crystal, symmetry, method, calculated band gap [eV]
rhombohedral RbYTe2, R-3m, hybrid DFT (HSE06), 2.1